Computed values

Crystal; Symmetry; Functional; Result
Fr4Ca3Br10; I4/mmm; r2SCAN+rVV10; volume 38.4 Å³ per atom
tetragonal Ni8Pt; #139; r2SCAN; computed band gap with spin-orbit coupling 0.00 eV
Na2CeNpBr8; P-1; HSE06; "sizes of the largest moments within atomic spheres (Np) 3.76 μB; sizes of the largest moments within atomic spheres (Ce) 0.99 μB"
tetragonal Cs4VCl6; #128; r2SCAN+U+rVV10; site moments (V) 2.51 μB
L12 Zr3Al; -; r2SCAN; "plasma frequency 3.69 eV; rms Fermi velocity 4.05 ×10⁵ m/s; resistivity times mean free path 14.9 ×10⁻¹⁶ Ω m²"
orthorhombic Gd3WB7; #63; r2SCAN; "electrons per atom (filled shells, Gd 5d) 2.1; band centre from the Fermi level (filled shells, Gd 5d) -3.09 eV; electrons per atom (filled shells, Gd 4f) 7.0; band centre from the Fermi level (filled shells, Gd 4f) -4.30 eV; electrons per atom (filled shells, W 5d) 4.6; band centre from the Fermi level (filled shells, W 5d) -3.44 eV"
cubic CrMnRuSb; #216; r2SCAN; "interband ε2 (3 eV) 16; interband ε2 (5 eV) 8.9"
tetragonal Ba2GdO4; #139; r2SCAN; "electrons per atom (filled shells, Ba 5p) 5.9; band centre from the Fermi level (filled shells, Ba 5p) -11.25 eV; electrons per atom (filled shells, Gd 5d) 1.5; band centre from the Fermi level (filled shells, Gd 5d) -2.47 eV; electrons per atom (filled shells, Gd 4f) 7.0; band centre from the Fermi level (filled shells, Gd 4f) -2.44 eV"
rhombohedral Sr6BiFe(BO3)6; #148; r2SCAN+U; "field gradient Vzz (Sr) -5.65 ×10²¹ V/m²; field gradient's asymmetry (Sr) 0.79; quadrupole coupling size (Sr) 41.6 MHz; highest NQR line (Sr) 6.58 MHz; field gradient Vzz (Bi) -7.24 ×10²¹ V/m²; field gradient's asymmetry (Bi) 0.00"
cubic Ti6PdIn; #200; r2SCAN; energy of formation -0.24 eV per atom
monoclinic MgNpS3; #11; r2SCAN; "electron density of states mass 11 m_e; effective density of conduction states at 300 K 8.7e+20 per cm³; distance to the next conduction band of its spin 0.04 eV; hole mass 0.40 m_e; hole density of states mass 0.46 m_e; effective density of valence states at 300 K 7.8e+18 per cm³"
orthorhombic Ca2CuZn; #38; r2SCAN; "elastic constant (C11) 64.7 GPa; elastic constant (C12) 28.3 GPa; elastic constant (C13) 27.1 GPa; elastic constant (C22) 47.4 GPa; elastic constant (C23) 30.4 GPa; elastic constant (C33) 48.1 GPa"
orthorhombic Na2HgOCl2; #63; r2SCAN+rVV10; "hole mass (along c) 2.2 m_e; hole mass (along b) 34 m_e; hole mass (along a) 35 m_e"
rhombohedral In4Sn3; #166; r2SCAN; "electrons per atom (filled shells, Sn 5p) 2.5; band centre from the Fermi level (filled shells, Sn 5p) -2.76 eV"
tetragonal YMnIn5; #123; r2SCAN; "nearest neighbours (Mn–In) 2.79 Å; nearest neighbours (In–In) 3.02 Å; nearest neighbours (Y–In) 3.25 Å"
LiPtCl4; C2/c; HSE06; computed band gap 2.05 eV
monoclinic Cs3Sr2PuO6; #12; r2SCAN+U; "sizes of spin moments (with spin-orbit coupling, Pu) 2.65 μB; net spin moment (with spin-orbit coupling) 2.84 μB per formula unit"
triclinic C9H14ClNO4; #2; r2SCAN+rVV10; "gap slope with pressure 20.3 meV/GPa; computed gap slope with log volume -0.24 eV; computed least direct gap slope with log volume 0.02 eV; hydrostatic bulk modulus 11.7 GPa"
tetragonal LiCa2NpN4; #139; HSE06; "computed least direct gap 1.21 eV; computed band gap with spin-orbit coupling 0.57 eV; computed least direct gap with spin-orbit coupling 0.57 eV"
orthorhombic Rb2KMnO4; #44; r2SCAN+U; "electron mass (along b) 4.1 m_e; electron mass (along a) 6.6 m_e; electron mass (along c) 9.1 m_e"
orthorhombic SrGa2Te2Se2; #66; r2SCAN+rVV10; "band centre from the valence band top (filled shells, Te 5p) -1.84 eV; electrons per atom (filled shells, Se 4p) 4.7; band centre from the valence band top (filled shells, Se 4p) -2.16 eV"
Sr2CaUN4; P2/m; r2SCAN; "nearest neighbours (U–N) 2.05 Å; nearest neighbours (Ca–N) 2.46 Å; nearest neighbours (Sr–N) 2.57 Å"
AgGaAl; P3m1; r2SCAN; states at the Fermi level 0.25 per eV per atom
cubic Ca5Ni6Ge6; #229; r2SCAN; "mean Bader basin volume (Ca) 13.3 Å³; mean Bader basin volume (Ni) 16.0 Å³; mean Bader basin volume (Ge) 23.2 Å³"